Calculated properties

Calculations on an O atom (bonded to 1 In, 1 Ga and 1 Zn at 1.84 to 2.20 Å) (the lower in coupling of 2 such) in a-InGaZnO4 model prepared by cooling at 3 K/ps (quenched, defect-free, sample ID 6) with HSE06 on r2SCAN geometries (remark: such values missed their lab check; a learned potential made the glass; the sign means little, as η is near 1) yield a ¹⁷O C_Q of -3.13 MHz. Calculations on the reaction RhCl(CO)2* → Rh(CO)2* + Cl* on Si-terminated MnP-type RhSi(011) (axes b < a < c) precovered with 12.6 Si per nm² (slab cell with a surface area of 1.58 nm²) with rev-vdW-DF2 (remark: this method missed its lab check on clean surfaces' barriers; the saddle has no imaginary mode on a rigid slab; the search may have missed a lower arrangement of the layer; the saddle is mainly another motion than the bond's breaking) yield an ETS − E(gas-phase reactant) of -2.91 eV and a ΔETS relative to the clean surface (gas-phase reference for both) of 0.44 eV. With DD-PBE0 on HSE06 geometries, we obtain for Cu_i-Si_Hf in monoclinic hafnium oxide [P21/c] (charge 0, spin 1/2, about C1 symmetry, nucleus: Si with 3 O at 1.64 to 1.67 Å, 1 Cu at 2.16 Å and 1 Hf at 2.85 Å, part of the defect, 2.16 Å from the atom with the most spin) a spin density integrated over the atom's Voronoi cell of 0.289 electrons. Calculations on the reaction AlH3(N(CH3)3)* → AlH2(N(CH3)3)* + H* on Al-terminated Al3Ta(110) precovered with 17.2 Al per nm² (1.4 nm² cell) with harmonic transition-state theory on rev-vdW-DF2 (remark: this method missed its lab check on clean surfaces' barriers; may be too fast, as any rise to the separated fragments isn't counted) yield a log10 kf(200 °C) in s⁻¹ of 10.2, a log10 kf(300 °C) in s⁻¹ of 10.7, a log10 kf(400 °C) in s⁻¹ of 11.1 and a log₁₀ of the surface reaction probability per collision from the gas phase at 300 °C of -0.6.